{"formula": "wolframite-type ScTaO4", "case": "Cr substitutional on Sc, site fraction 1/4", "xc": "r2SCAN meta-GGA", "total magnetization of the cell [μ_B]": 3, "maximum local spin moment [μ_B]": 2.585}
{"formula": "Ca3Ga4Si2", "case": "thin (110)-oriented layer, thickness: approx. 8 Å, indexing: ordered cell, substitution: Y for outermost Ca", "xc": "MS0", "density of states N(E) averaged over approximately E_F ± 0.2 eV [states/eV per atom]": 0.308}
{"formula": "NiV2S4", "sg": "C2/m", "case": "(010) surface, 4.8 Å film", "xc": "DFT-LDA", "density of states N(E) averaged over approximately E_F ± 0.2 eV [states/eV per atom]": 0.598}
{"formula": "K2CdO2(010) slab", "sg": "Pbcn", "case": "12.3 Å thick", "xc": "HSE06 hybrid DFT", "mean NN distance [angstrom]": 2.334, "film thickness t from the outermost nuclear positions [angstrom]": 10.34, "minimum distance between any two atoms [angstrom]": 2.129}
{"formula": "La2Se3(010) slab", "sg": "P21/m", "case": "10.6 Å thick", "xc": "DFT-LDA", "ionisation energy [eV]": 5.65}
{"formula": "GaAlPSb", "sg": "P2/m", "case": "neutral Ga antisite on the P site, 32-atom simulation cell, with respect to the elemental phases", "xc": "r2SCAN+D3(BJ)", "ΔE_f [eV]": 0.91}
{"formula": "SrLaSi4", "sg": "I-4m2", "xc": "r2SCAN meta-GGA", "volume [Å^3/atom]": 22.4}
{"formula": "Mg2SiGeO6", "sg": "P1", "xc": "DFT (PBEsol)", "remark": "doubtful", "calculated maximum bandgap in the neighbourhood of the Fermi energy [eV]": 0.841}